Stillinger-Weber (force field) run on Cd7SSe2Te4 (Cm), -1.6% equibiaxial strain in (001) finished: energy relative to the unstrained cell = 3.886 meV/atom, mean in-plane stress, positive in tension = -1.268 GPa
MACE-MPA-0 (machine-learned potential) run on Cu2CdHfO4 (C2/m), +3% biaxial strain in the (001) plane finished: energy relative to the unstrained cell = 16.71 meV/atom, mean in-plane stress, positive in tension = 5.981 GPa
MACE-MPA-0+D3(BJ) (machine-learned potential) run on ordered AlSe0.5S0.5 (P-6m2), +1.5% equibiaxial strain in (0001) finished: energy relative to the unstrained cell = 3.748 meV/atom, mean in-plane stress, positive in tension = 1.672 GPa
MACE-MPA-0 (machine-learned potential) run on PdTa2Se6, two-dimensional (2D) nanosheet, +1.6% in-plane uniaxial strain perpendicular to the shortest lattice vector, other dimensions fixed finished: energy relative to the unstrained cell = 2.235 meV/atom, uniaxial stress, positive in tension = 1.223 N/m
PET-OMAD-S (machine-learned potential) run on Nb4Ta3ZrN8 (P3m1), +1.5% equibiaxial strain in (0001) finished: energy relative to the unstrained cell = 7.856 meV/atom, mean in-plane stress, positive in tension = 7.776 GPa
PBE+D3 run on Al3NPAs (P3m1), -1.5% axial strain in the [0001] direction finished: energy relative to the unstrained cell = 1.828 meV/atom, uniaxial stress, positive in tension = -2.375 GPa
PET-OMat-S (machine-learned potential) run on TaHfS2Te2, two-dimensional (2D) nanosheet, isotropic in-plane strain of -0.5% finished: energy relative to the unstrained cell = 0.435 meV/atom, mean in-plane stress, positive in tension = -0.371 N/m
PET-OMAD-S (machine-learned potential) run on ordered TlCl0.5I0.5, two-dimensional (2D) nanosheet, isotropic in-plane strain of +6% finished: energy relative to the unstrained cell = 31.75 meV/atom, mean in-plane stress, positive in tension = 1.279 N/m
rSCAN run on SiGe (Pmma), -1% biaxial strain in the (010) plane finished: energy relative to the unstrained cell = 2.712 meV/atom, mean in-plane stress, positive in tension = -2.032 GPa
PET-OMAD-S (machine-learned potential) run on ZrCl, two-dimensional (2D) nanosheet, isotropic in-plane strain of +1.6% finished: energy relative to the unstrained cell = 4.704 meV/atom, mean in-plane stress, positive in tension = 1.853 N/m
PET-OMAD-S+D3(BJ) (machine-learned potential) run on ordered Sr0.5Ca0.5O (P-6m2), -1% axial strain in the [1-100] direction finished: energy relative to the unstrained cell = 0.698 meV/atom, uniaxial stress, positive in tension = -1.468 GPa
PET-OMat-S (machine-learned potential) run on NbAlO4 (Cmmm), +1% equibiaxial strain in (001) finished: energy relative to the unstrained cell = 2.553 meV/atom, mean in-plane stress, positive in tension = 3.718 GPa
Stillinger-Weber (force field) run on wurtzite CdS (P6_3mc), +0.75% equibiaxial strain in (0001) finished: energy relative to the unstrained cell = 1.197 meV/atom, mean in-plane stress, positive in tension = 1.016 GPa
PBE+D3(BJ) run on MoWS3Te (P3m1), +3% (0001) biaxial strain, out-of-plane dimension fixed finished: energy relative to the unstrained cell = 25.34 meV/atom, mean in-plane stress, positive in tension = 6.913 GPa
PBE+D4 run on HgCdSTe (Pmm2), -1% equibiaxial strain in (001) finished: energy relative to the unstrained cell = 0.730 meV/atom, mean in-plane stress, positive in tension = -0.386 GPa
Tersoff (force field) run on high cristobalite (SiO2), +0.5% equibiaxial strain in (111) finished: energy relative to the unstrained cell = 0.504 meV/atom, mean in-plane stress, positive in tension = 0.888 GPa